DFT results

Calculations on a Br atom (in AlBr; bonded to Al) of the adsorbed product of the step O-H* + O-AlBr2* → (O)2AlBr* + HBr (earlier: AlBr3 monomer binds at O-H and loses Br as HBr) on SiO2 (amorphous, 4.1 surface OH per nm²) (adsorbed at a surface density of 0.69 × 10¹⁴ per cm²) with PBEsol ΔSCF on r2SCAN+rVV10 geometries (remark: not checked against measurements; one small patch, and a learned potential made the glass; the surface is metastable, as it has a lower form; the product may have lower forms) yield a core-level Br 3d5/2 binding-energy shift (relative to Br bonded to Al in gaseous AlBr3) of -1.29 eV.